Simulation summary

| Crystal | Space group | Case | Functional | Remark | Result |
|---|---|---|---|---|---|
| rhombohedral BaSb2B2O7 | R32 | Ge_Sb, on 1 of 8 sublattice sites | r2SCAN | - | total spin moment ms of the cell 1 μB; highest spin moment of any atom 0.117 μB |
| hexagonal AuBaSb | P63/mmc | Va_Sb^{×}, periodic cell with 24 atoms | r2SCAN | - | calculated ε(lowest unoccupied) − ε(highest occupied) 0.000 eV |
| tetragonal BPSe4(100) surface | I-4 | thickness t = 5.6 Å | HSE06 | - | calculated direct gap Eg,dir 2.418 eV |
| orthorhombic Cu2SiS3 | Imm2 | - | r2SCAN+D4 | - | me* 0.40 m_e |
| monoclinic SnBa2GeO6 | P21 | - | SevenNet-0+D3(BJ) (machine-learned potential) | - | transverse sound velocity vt of the polycrystalline aggregate 2.262 km s⁻¹; elastic Debye temperature θD 286.2 K |
| 6H-FeBaO3 | - | K_Ba (site 2 of 2), on 1 of 6 sublattice sites | r2SCAN | - | substitution energy 3.7 eV |
| hexagonal Ir3Mn | P63/mmc | - | vdW-DF2 | not the ground state | magnetic moment per atom 0.5 Bohr magnetons per atom |
| cubic CuNiYMg | F-43m | - | OFR2 | doubtful: it includes the strain energy of another functional's geometry | formation energy from the elements -0.2 eV per atom |
| InAl2As3 | Cc | - | r2SCAN+D4 | - | cell volume per atom 24 Å3/atom |
| orthorhombic BiSn2Sr2(110) surface | Cmmm | thickness t = 4.4 Å | vdW-DF | - | work function φ 2.9 eV |
| rhombohedral Ag3Pt3Te8 | R-3m | Se_Te (next to 1 Ag and 3 Pt), on 1 of 16 sublattice sites | HSE06 | - | density of states N(E) averaged over approximately EF ± 0.4 eV 0.385 states/eV per atom |
| tetragonal PdNb8 | I4/mmm | Va_Nb^{×} (8-fold site), palladium-rich, 27 atoms/cell | MACE-MPA-0 (machine-learned potential) | - | defect formation enthalpy ΔHf 2.2 eV |
| NiCo2Se4 | I41/amd | S substituting for Se, 1 in 16 | PET-MAD-S 1.6 (machine-learned potential) | - | substitution energy -0.3 eV |
| orthorhombic CdCu2GeSe2Te2 | Fmm2 | Ag_Cu, dopant: Ag, 25% | HSE06 | - | density of states N(E) averaged over approximately EF ± 0.4 eV 0.016 states/eV per atom |
| orthorhombic NbTaV2O8 | Immm | - | HSE06 | doubtful | calculated band gap 1.3 eV |
| tetragonal RhCaP | I41md | - | PET-MAD-S 1.6 (machine-learned potential) | - | cell volume per atom 19 Å3/atom |
| cubic NiCu3Te4 | P-43m | Sb_Te, on 1 of 16 sublattice sites | AM05 | - | density of states N(E) averaged over approximately EF ± 0.4 eV 0.667 states/eV per atom |
| PtSbTe | P213 | (001) surface, 6.5 Å film | r2SCAN+SOC | doubtful: it includes the strain energy of another functional's geometry | γ_surf 0.5 J m-2 |
| orthorhombic ZnMgCo4Sc2 | Amm2 | - | r2SCAN | doubtful: the cells may be in different spin or electronic states, so their differences needn't come from the stated change | density of states N(E) averaged over approximately EF ± 0.4 eV 0.733 states/eV per atom; Voigt–Reuss–Hill shear modulus 66.25 GPa; E_Hill 170.3 GPa; mixing energy relative to ScCo2Zn and ScCo2Mg in the Cmcm structure 44.78 meV/atom |
| trigonal Al3CoRhRu | P3m1 | - | HSE06 | - | density of states N(E) averaged over approximately EF ± 0.4 eV 0.177 states/eV per atom |
| orthorhombic Bi2Ti | Fddd | - | HSE06 | - | density of states N(E) averaged over approximately EF ± 0.4 eV 0.407 states/eV per atom |
| monoclinic Cd4SSe3(010) surface | C2/m | thickness t = 5.9 Å | HSE06 | - | calculated band gap 0.0 eV |
| rhombohedral CrCsSe2 | R-3m | - | HSE06 | - | magnetic moment per atom 0.8 Bohr magnetons per atom |
| B2 PdCa(110) surface | - | thickness t = 12.3 Å | HSE06 | doubtful | density of states N(E) averaged over approximately EF ± 0.2 eV 0.327 states/eV per atom |
| SrAuZn3 | I4mm | (100) surface, 4.3 Å film | PBEsol | doubtful | work function φ 3.2 eV |
| AsSeCl | - | Va_Cl^{×} in a sheet, periodic cell with 36 atoms | PBEsol+D3(BJ) | doubtful | total spin moment ms of the cell 0.907 μB |
| orthorhombic AuCu3La2As4 | C222 | Sb_As (site 3 of 3), on 1 of 12 sublattice sites | r2SCAN | - | substitution energy 0.2 eV |
| monoclinic Au2La3Si4(110) surface | C2/m | thickness t = 7.9 Å | v2-sregTM | - | work function φ 3.3 eV |
| rhombohedral Cu3Ag | R-3m | - | PBEsol | - | formation energy from the elements 0.1 eV per atom |
| monoclinic Ag3Mg | C2/m | Mg_Ag^{×} (site 3 of 3), silver-rich, 32 atoms/cell | MACE-MPA-0 (machine-learned potential) | - | defect formation enthalpy ΔHf 0.5 eV |
| orthorhombic Ta2TiZrSi8 | Pmm2 | - | r2SCAN | - | lattice parameter a 3.570 angstrom; unit-cell edge length b 3.596 angstrom; c-axis lattice parameter 14.13 angstrom |
| monoclinic Ga2In3Sc3N8 | P2/m | - | HSE06 | - | calculated max. energy gap near EF 2.404 eV; calculated ε(lowest unoccupied) − ε(highest occupied) 2.404 eV |